Calculations on YZnSn2 (P4/nmm) (biaxially strained by -1% in the (001) plane) with r²SCAN yield a lowest zone-center optical phonon frequency (negative if imaginary) of 52.29 1/cm.
With MACE-MPA-0 (machine-learned potential), we obtain for Ba3HfZr2O9 (P-3m1) a lowest zone-center optical phonon frequency (negative if imaginary) of 82.44 1/cm.
With r²SCAN, we obtain for LuSc3S4F4 (I4mm) a m_h* (harmonic average over directions) of 0.520 m₀, a highest phonon frequency at q = 0 for the cell used in the calculation of 430.0 1/cm and an energy relative to the composition-weighted average of ScSF and LuSF in their P4/nmm forms of 9.521 meV atom⁻¹.
With HISS+SOC, we obtain for Cu5Si (P-62m) an electronic density of states near the Fermi level (within about 0.2 eV) of 0.219 states/eV per atom.
Calculations on PdNiCuIn (I-4m2) with rMS-RPBEl yield an electronic density of states near the Fermi level (within about 0.2 eV) of 0.342 states/eV per atom and a mean magnitude of the group velocity on the Fermi surface of 7.540 10⁵ m/s.
Calculations on GdGa3O6 (C2/m) with HSE (remark: doubtful: the cell and its end members may not have kept one structure) yield an energy relative to the composition-weighted average of Ga2O3 and Gd2O3 in their C2/m forms of 68.67 meV atom⁻¹.
With r²SCAN, we obtain for ordered Sn0.25Ge0.625Si0.125 (P3m1) (under uniaxial strain of +3% in the [0001] direction) an average strain perpendicular to the loading direction of -0.406 %.
Calculations on Ba2MgInZn2Ga4 (C222) with WC yield a mean atomic volume of 23.1 A^3/atom.
Calculations on NbPd2 (Immm) with GGA-PBEsol yield an electronic density of states near the Fermi level (within about 0.2 eV) of 0.610 states/eV per atom, a mean magnitude of the group velocity on the Fermi surface of 5.574 10⁵ m/s, a free-carrier plasma energy averaged over all directions of 6.052 eV and a mean ρ_0 × λ over crystal directions of 8.168 10⁻¹⁶ Ω m².
With LDA, we obtain for CaSnTi2O6 (Amm2) (remark: without LO-TO splitting) a highest phonon wavenumber at q = 0 (without LO–TO splitting) of 831 1/cm.
With r²SCAN, we obtain for In2HfO5 (Cmcm) a m_h* (harmonic average over directions) of 1.502 m₀.
With GGA-PBEsol, we obtain for Y3Ru2Ga (P4/mmm) an electronic density of states near the Fermi level (within about 0.2 eV) of 0.519 states/eV per atom, an arithmetic mean of the Voigt and Reuss shear moduli of 43.55 GPa, a polycrystalline Young's modulus (Hill) of 114.1 GPa, an elastic modulus C11 of 172.4 GPa, an elastic modulus C12 of 72.57 GPa and an elastic modulus C13 of 70.92 GPa.